orthorhombic Pd3CuAu4 [Cmmm] by DFT-PBEsol → electronic density of states near the Fermi level (within about 0.4 eV) 0.569 states/eV per atom, ΔH_mix relative to Pd3Cu5 (Cmmm) and Pd3Au5 (Cmmm) -8.440 meV/atom
Y3Ni6Al2 [Im-3m], Sn substituting for Al, 1 in 8 by DFT-HSE06 → electronic density of states near the Fermi level (within about 0.4 eV) 0.421 states/eV per atom
TiMnRh2 [P4/mmm], neutral Mn-on-Rh antisite, 32-atom cell by DFT-PBEsol → electronic density of states near the Fermi level (within about 0.4 eV) 0.585 states/eV per atom, degree of spin polarisation around E_F 29.56 %, total magnetization of the cell 37.75 μB, largest atomic spin magnetic moment 3.818 μB
rhombohedral Hf2GaN [R-3m], Pb incorporated on the Hf sublattice, on 1 of 14 sublattice sites by DFT-r2SCAN → unit-cell parameter a 3.241 Å, c-axis lattice parameter 20.87 Å, average bond length at the dopant site (3 nearest neighbors) 2.754 Å, ΔV/V (per-atom volumes) 2.933 %
orthorhombic In2SnO5 [Cmcm], (001) face, 15.7 Å thick film by MACE-MPA-0+D3(BJ) (machine-learned potential) → E_surf 1.26 J m⁻²
hexagonal PdAg3 [P6_3/mmc] by DFT-PBEsol → electronic density of states near the Fermi level (within about 0.4 eV) 0.292 states/eV per atom
tetragonal WMo8 [I4/mmm] by DFT-r2SCAN → electronic density of states near the Fermi level (within about 0.4 eV) 0.579 states/eV per atom
hexagonal Ba3SnN [P6_3/mmc], (11-20) face, 7.6 Å thick film by DFT-HSE06 (remark: doubtful: it includes the strain energy of another functional's geometry) → E_surf 0.44 J m⁻²
delafossite AgInO2 [R-3m], Fe incorporated on the In sublattice, on 1 of 7 sublattice sites by DFT (LDA) (remark: doubtful: it includes the strain energy of another functional's geometry) → substitution energy E_sub 1.55 eV
cubic MgInCl3 [Pm-3m] by M06-2X → computed widest band gap in the vicinity of the Fermi level 6.183 eV, computed HOMO-LUMO gap 6.183 eV
monoclinic Zr4NbCN4 [Cm], neutral N interstitial, 30 atoms/cell by DFT-r2SCAN → largest host-atom relaxation distance 0.162 Å
tetragonal Y3Ni2Zn [P4/mmm], (101) face, 6.5 Å thick film by DFT-r2SCAN → E_surf 1.51 J m⁻²
tetragonal LaNiGeN [P4/nmm] by MACE-MPA-0 (machine-learned potential) → bulk modulus B_0 94 GPa
IrCo6Pt [P-6m2], neutral Co vacancy (site 1 of 2), 24-atom cell by HSEsol → electronic density of states near the Fermi level (within about 0.4 eV) 0.349 states/eV per atom, degree of spin polarisation around E_F -41.63 %, largest atomic spin magnetic moment 2.240 μB
orthorhombic TiSn3O8 [Immm] by evGW0@PBEsol → computed energy gap 4.08 eV
Hf2Zr5TiC4N4 [C2/m] by HISS (remark: doubtful: it includes the strain energy of another functional's geometry) → ΔH_mix relative to HfTi3C2N2 (R-3m) and HfZr3C2N2 (R-3m) 28.76 meV/atom
trigonal Hf3VAl2C2 [P3m1], neutral vanadium vacancy, vs. pure elements, 32 atoms/cell by vdW-DF-cx (remark: doubtful: it includes the strain energy of another functional's geometry) → E_f 3.92 eV
Ba2Au5Ga [I4mm], (100) surface, 13.0 Å film by DFT-PBEsol → computed energy gap 0.00 eV
tetragonal La2Pd3TiGe4 [P-4m2], neutral Pd vacancy (4-fold site), vs. pure elements, 30 atoms/cell by PET-MAD-S 1.6 (machine-learned potential) → E_f 2.38 eV
SrPd2Si2, film with its surfaces parallel to the (100) planes, ~8 Å thick by HISS+SOC → computed energy gap 0.00 eV
tetragonal In2GeSTe2 [I4mm], (110) face, 11.8 Å thick film by r²SCAN+SOC → electron work function 4.17 eV
rhombohedral BaSc2Ni9 [R-3m], Lu incorporated on the Sc sublattice, 25% Lu substitution by DFT-PBEsol → unit-cell parameter a 4.918 Å, c-axis lattice parameter 23.60 Å, average bond length at the dopant site (16 nearest neighbors) 2.917 Å, ΔV/V (per-atom volumes) 0.925 %
monoclinic Na2LaYTe3S [Pm] by PET-OMat-S (machine-learned potential) → shear sound speed (polycrystalline) 1.801 km s⁻¹, Debye temperature from elastic constants 187.9 K
tetragonal Ba2IrGaN [P4/mmm], O incorporated on the N sublattice, 25% O substitution by SCAN (remark: doubtful: the cells may differ in a second way, such as a distortion that only some of them made, so their differences needn't come from the stated change) → electronic density of states near the Fermi level (within about 0.4 eV) 0.550 states/eV per atom
rhombohedral CoCuSn6 [R-3], (10-10) face, 8.8 Å thick film by BEEF-vdW → electronic density of states near the Fermi level (within about 0.2 eV) 0.519 states/eV per atom
CoSb2O3Br2 [P-1], sheet, 1 layer by r²SCAN+rVV10 (remark: not the ground state; doubtful) → effective mass of electrons 3.84 mₑ
hexagonal Au3Cu [P6_3/mmc] by SevenNet-l3i5 (machine-learned potential) → heat of formation -0.01 eV atom⁻¹ [expt.: Au3Cu (phase not stated): formation enthalpy -16.1 kJ/mol (298 K)]
Rh3Ni4, (001) film, about 12 Å thick ({100} on the underlying cubic axes), with Co for the outermost Rh by DFT (LDA) → electron work function 5.02 eV
trigonal Cs2LiRhCl6 [P-3m1] by DFT-HSE06 → unit-cell parameter a 7.314 Å, c-axis lattice parameter 6.134 Å
monoclinic Ba2ThAg2Se5 [C2/m] by DFT-HSE06 → computed energy gap 1.81 eV
TaNb2WSe8 [Imm2] by GFN1-xTB (tight binding) (remark: doubtful: the cell's symmetry or starting geometry may have kept it from a lower structure) → electronic density of states near the Fermi level (within about 0.4 eV) 0.769 states/eV per atom
orthorhombic LaPSe [Pnma], (110) face, 10.3 Å thick film by DFT-HSE06 → conduction band minimum below the vacuum level 3.05 eV